{"compound": "Y4GeAsTe2", "space_group": "P2/m", "method": "r2SCAN+rVV10", "single-crystal elastic constant C46 [GPa]": 19.3}
{"compound": "Ba2ZnSb2", "space_group": "Cmc21", "method": "r2SCAN+rVV10", "single-crystal elastic constant C44 [GPa]": 15.2, "single-crystal elastic constant C55 [GPa]": 25.7, "single-crystal elastic constant C66 [GPa]": 28.7}